First-principles data

crystal, system, method, result
gaseous GaHCl2, name: dichlorohydridogallium, ωB97X-D3(BJ), Ga–H separation 1.540 Å; Ga(center)–Cl(ligand) distance 2.124 Å; ∠Cl–Ga–Cl 115 °; Cl-Ga-H bond angle 123 °
gaseous GaH2(OMe)⁺, "doublet, cation of: dihydrido(methoxo)gallium", ωB97X-D3(BJ), Ga(center)–H(ligand) distance 1.529 Å; Ga–O separation 1.988 Å; ∠H–Ga–H 153 °; H-Ga-O bond angle 103 °
gaseous GaH3(C2H4), -, PBE0-D3(BJ), distance from the central Ga to the ligand H atom 1.558 Å; distance from the central Ga to the ligand C atom 2.576 Å; partial charge on the central Ga from IAO population analysis 0.33 e; Bader partial charge on the Ga centre 1.14 e
vapor-phase ligand metathesis of Ga(C2H5)3 with AlH3 giving GaH(C2H5)2 and AlH2(C2H5), -, ωB97X-D3(BJ), new Ga–H bond length in the first product 1.58 Å; Mayer bond index for the Ga-H bond formed in the first product 0.95; Hirshfeld partial charge on the Ga atom of the first product 0.46 e; newly formed Al–C bond distance in product 2 1.95 Å; BO_Mayer(Al–C) of the new bond in product 2 1.03; Al Hirshfeld charge (product 2) 0.51 e
the gas-phase ligand exchange Ga(C2H5)3 + BH3 → GaH(C2H5)2 + BH2CH2CH3, -, ωB97X-D3(BJ), new Ga–H bond length in the first product 1.58 Å; Mayer bond index for the Ga-H bond formed in the first product 0.95; Hirshfeld partial charge on the Ga atom of the first product 0.46 e; newly formed B–C bond distance in product 2 1.56 Å; BO_Mayer(B–C) of the new bond in product 2 1.10; B Hirshfeld charge (product 2) 0.17 e
gaseous GaHEt2, -, PBE0-D3(BJ), distance from the central Ga to the ligand H atom 1.568 Å; distance from the central Ga to the ligand C atom 1.968 Å; partial charge on the central Ga from IAO population analysis 0.74 e; Bader partial charge on the Ga centre 1.25 e
gaseous GaH2(NH3), name: amminedihydridogallium, ωB97X-D3(BJ), Ga(center)–H(ligand) distance 1.593 Å; Ga–N separation 2.188 Å; ∠H–Ga–H 119 °; H-Ga-N bond angle 97 °
gaseous GaH2Br, -, PBE0-D3(BJ), distance from the central Ga to the ligand H atom 1.541 Å; distance from the central Ga to the ligand Br atom 2.284 Å; partial charge on the central Ga from IAO population analysis 0.57 e; Bader partial charge on the Ga centre 1.25 e